Calculated properties

crystal & symmetry & case & method & remark & result \\
\hline
ZrSi2 & Cmcm & 0.2 at.% excess Si & r2SCAN + dilute-defect thermodynamics & this method missed its lab check on diffusion in compounds; a lower path may exist & E$_a$,eff for V_Zr-mediated diffusion along [001] at 300 °C (formation + migration) 5.14 eV; Q$_{eff}$ for c-axis diffusion via divacancies at 300 °C, E$_f$ + E$_m$ 4.15 eV; apparent activation energy for diffusion parallel to c by the Zr interstitial mechanism at 300 °C, formation and migration energies combined 7.92 eV \\
Al$_3$Zr$_4$ & P6/mmm, hexagonal & off-stoichiometric, +0.2 at.% Zr & RPBE + dilute-defect thermodynamics & the same calculation in r2SCAN missed its lab check on diffusion in compounds; a lower path may exist & effective activation energy for Zr-vacancy-mediated diffusion in the basal plane at 300 °C (formation + migration) 5.38 eV; in-plane (basal) effective diffusion activation energy for interstitial Al at 300 °C, sum of formation and migration energies 4.98 eV; in-plane (basal) effective diffusion activation energy for interstitial Zr at 300 °C, sum of formation and migration energies 4.42 eV \\